Calculated properties

- Ag<sub>6</sub>YMg<sub>5</sub> in P2/m: HSE06 calculated E<sub>gap</sub> 0.00 eV
- LaCa<sub>5</sub>N<sub>4</sub> in C2/m, (100) facet, 7.6 Å film: PBEsol calculated E<sub>gap</sub> 0.00 eV
- Zn<sub>4</sub>Pt<sub>4</sub>RhIr<sub>3</sub>Sc<sub>4</sub> in P-43m: PBEsol calculated E<sub>gap</sub> 0.00 eV
- PtIrSc<sub>2</sub> in P4/mmm, (110) facet, 4.5 Å film: r2SCAN calculated E<sub>gap</sub> 0.00 eV
- TlCNS in Pbcm, (010) surface, 10.0 Å film: TM calculated E<sub>gap</sub> 2.27 eV
- Rb<sub>3</sub>BAs<sub>2</sub> in C2/c: HSE06 calculated E<sub>gap</sub> 1.97 eV
- La3As2S in P-3m1, (11-20) surface, 12.8 Å film: HSE06 calculated E<sub>gap</sub> 0.00 eV
- Ti<sub>2</sub>Mg<sub>4</sub>SiGeN<sub>8</sub> in Pm: HSE06 calculated E<sub>gap</sub> 3.94 eV
- In<sub>2</sub>Na<sub>2</sub>AsP in P-1: r2SCAN calculated E<sub>gap</sub> 0.70 eV
- NiRb<sub>2</sub>H<sub>4</sub>, (100) film, about 9 Å thick (on the ordered crystal's own axes), with Cl for the outermost H: HLE16 calculated E<sub>gap</sub> 1.89 eV
- Ag<sub>2</sub>GeSiS<sub>4</sub> in Pmn2<sub>1</sub>, (010) facet, 12.8 Å film: r2SCAN calculated E<sub>gap</sub> 1.98 eV
- Ti3Co4Ag in C2/m: HSE06 calculated E<sub>gap</sub> 0.00 eV
- SnInPd<sub>2</sub>Sr, (100) film, about 9 Å thick (on the ordered crystal's own axes): HSEsol calculated E<sub>gap</sub> 0.00 eV
- Ta4Ru in I4/m, (100) surface, 3.6 Å film: HSE12s calculated E<sub>gap</sub> 0.00 eV
- HfCa<sub>2</sub>O<sub>4</sub> in Pbam: DSH calculated E<sub>gap</sub> 6.81 eV
- CuMg<sub>5</sub> in P-62m: LDA calculated E<sub>gap</sub> 0.00 eV